DFT results

At the rev-vdW-DF2 level, the reaction SiI2OCH(CH3)2* → CH3CH(CH3)O* + SiI2* on Si-terminated C49-TiSi2(021) (axes a < c < b) (remark: this method missed its lab check) shows an activation barrier from the adsorbed reactant of 0.28 eV.
According to r2SCAN+rVV10//rev-vdW-DF2, the H-transfer step from adsorbed CH₂CHCHCH₂ to the Ru(101̄5) surface, CH₂CHCHCH₂* → CH₂CHCCH₂* + H* (remark: the same calculation in rev-vdW-DF2 missed its lab check) has an activation barrier from the adsorbed reactant of 0.90 eV and an energy of the transition state relative to the gas-phase reactant of -2.67 eV.
According to RPBE//rev-vdW-DF2, HCl_ad → Cl_ad + H_ad on MoSi₂(112) (tetragonal, Si termination, preadsorbed F at 9.7 nm⁻²) (periodic surface cell of 1.24 square nanometres) (remark: the surface itself rearranges; may include a further rebuilding of the surface) has an activation barrier from the adsorbed reactant of 0.79 eV and an energy of the transition state less that on the clean surface, both relative to the gas of 0.57 eV.
At the RPBE//rev-vdW-DF2 level, the reaction Ni(CH3CH(CH3)NC(CH3)NC(CH3)CH3)* → Ni* + CH3CH(CH3)NC(CH3)NC(CH3)CH3* on Ni-terminated δ-Ni2Si(100) (axes b < a < c) shows an activation barrier from the adsorbed reactant of 0.35 eV.
At the rev-vdW-DF2 level, surface decomposition of SiClF* to SiCl* + F* on the Si termination of NiSi₂(111) (remark: this method missed its lab check) shows an activation barrier from the adsorbed reactant of 0.63 eV.
At the rev-vdW-DF2 level, the elementary step C₂H₂* → CHC* + H* on NiAl(110) (Al/Ni termination, I precoverage 3.2 nm⁻²) (periodic surface cell of 0.94 square nanometres) (remark: this method missed its lab check on clean surfaces' barriers; the barrier may be too high, as the path starts above the reactants' lowest state) shows an activation barrier from the adsorbed reactant of 1.52 eV, a reverse activation barrier from the separately adsorbed products of 0.96 eV and an energy of the transition state less that on the clean surface, both relative to the gas of -0.02 eV.
At the rev-vdW-DF2 level, surface decomposition of SiHBr* to SiH* + Br* on the Si termination of Mo₃Si(110) (remark: this method missed its lab check) shows an activation barrier from the adsorbed reactant of 0.23 eV.
At the RPBE//rev-vdW-DF2 level, the reaction SiN(C(CH3)(NCH(CH3)2))(CH(CH3)2)* → iPr-amd* + Si* on Si-terminated CoSi2(111) (iPr-amd: N,N'-diisopropylacetamidinate) (remark: a much lower path may exist) shows an activation barrier from the adsorbed reactant of 2.06 eV.
According to r2SCAN+rVV10//rev-vdW-DF2, the reaction Al(CH3)3Cl* → Al(CH3)3* + Cl* on Al/Co-terminated CoAl(110) (remark: the same calculation in rev-vdW-DF2 missed its lab check; the barrier may be too low, as DFT didn't follow the whole path; the slab's lower magnetic state isn't used) has an activation barrier from the adsorbed reactant of 0.12 eV.
At the optB88-vdW//rev-vdW-DF2 level, the reaction EtCpH* → (EtCp)* + H* on Al/Ir-terminated IrAl(110) (EtCpH: 1-ethylcyclopentadiene) (remark: the same calculation in rev-vdW-DF2 missed its lab check) shows an activation barrier from the adsorbed reactant of 1.07 eV and an energy of the transition state relative to the gas-phase reactant of -0.83 eV.
At the RPBE//rev-vdW-DF2 level, the H-transfer step from adsorbed CHNH to the W(110) surface, CHNH* → HCN* + H* shows an activation barrier from the adsorbed reactant of 1.00 eV.
According to RPBE//rev-vdW-DF2, SiHN(CH₃)₂* dissociation to SiN(CH₃)₂* + H* on the NiSi(111) surface exposing both Ni and Si has an activation barrier from the adsorbed reactant of 0.62 eV.
According to r2SCAN+rVV10//rev-vdW-DF2, the reaction ZrCl2* → ZrCl* + Cl* on Si-terminated ZrSi2(021) (axes c < a < b) (remark: the same calculation in rev-vdW-DF2 missed its lab check; the barrier may be too low, as DFT didn't follow the whole path) has an activation barrier from the adsorbed reactant of 0.89 eV.
At the rev-vdW-DF2 level, the elementary step CHCHC* → CHC* + CH* on Rh(111) at an I precoverage of 4.0 nm⁻² (periodic surface cell of 1.01 square nanometres) (remark: this method missed its lab check on clean surfaces' barriers) shows an activation barrier from the adsorbed reactant of 1.22 eV, a reverse activation barrier from the separately adsorbed products of 0.91 eV and an energy of the transition state less that on the clean surface, both relative to the gas of 0.67 eV.
At the optB88-vdW//rev-vdW-DF2 level, the reaction Cu(acac)2* → Cu(acac)* + acac* on Al-terminated θ-CuAl2(001) precovered with 5.5 C2H5 per nm² (1.83 nm² cell, acac: acetylacetonate) (remark: the same calculation in rev-vdW-DF2 missed its lab check on clean surfaces' barriers; the surface itself rearranges; it may split as it lands; the layer rearranges into a higher form than its reference, and a lower one may exist; getting through the layer probably has a higher barrier; the top lies below the separated reactants or products) shows an activation barrier from the adsorbed reactant of -0.02 eV.
According to rev-vdW-DF2, the SiF₂I* → SiFI* + F* step on the Si-terminated PtSi(011) slab (axes b < a < c) (remark: this method missed its lab check) has an activation barrier from the adsorbed reactant of 0.57 eV.